{"formula": "orthorhombic Ti2TaAlIr4Co8", "sg": "Fmm2", "xc": "GGA-PBEsol", "density [g/cc]": 13.16, "avg. NN distance rNN [Å]": 2.518, "a [Å]": 7.290, "b [Å]": 7.368, "cell length c [Å]": 14.51, "average distance from Ta to its 12 nearest neighbors [Å]": 2.571}
{"formula": "tetragonal Gd4MnFe3Si4", "sg": "I-42m", "xc": "GGA-PBEsol", "density [g/cc]": 7.614, "avg. NN distance rNN [Å]": 2.501, "a [Å]": 5.666, "cell length c [Å]": 13.10, "average distance from Mn to its 4 nearest neighbors [Å]": 2.335, "average distance from Fe to its 4 nearest neighbors [Å]": 2.315}
{"formula": "monoclinic TiSn2S2Te3Se", "sg": "Cm", "xc": "r²SCAN+D3(BJ)", "density [g/cc]": 5.501, "avg. NN distance rNN [Å]": 2.635, "a [Å]": 14.53, "b [Å]": 3.743, "cell length c [Å]": 9.319, "angle between the a and c axes of the conventional cell [degrees]": 104.9}
{"formula": "orthorhombic HfZr3InBi", "sg": "Amm2", "xc": "r²SCAN", "density [g/cc]": 9.407, "avg. NN distance rNN [Å]": 3.089, "average distance from Hf to its 14 nearest neighbors [Å]": 3.312, "average distance from Zr to its 14 nearest neighbors [Å]": 3.311}